1. CaPtZnGa2 (Imm2): r2SCAN field gradient Vzz (Pt) -8.61 ×10²¹ V/m², field gradient's asymmetry (Pt) 0.48